DFT results

PBEsol+SOC gives half-Heusler MgPtSn a volume per atom of 20.5 Å3/atom.

DFT (LDA) gives Cd2P3SbSi2 [C2] a volume per atom of 22.4 Å3/atom.